CoCu5Al (R3m), (11-20) surface, 6.4 Å film; r²SCAN; average nearest-neighbor distance: 2.438 Å; distance between the top and bottom atomic planes of the slab: 5.740 Å; smallest interatomic separation: 2.281 Å
Y2PtAs2, (11-20)-cut slab, ~8 Å thick, indexed on the ordered crystal's axes, outermost Pt replaced by Ag; vdW-DF3-opt2; E_vac − EF: 3.87 eV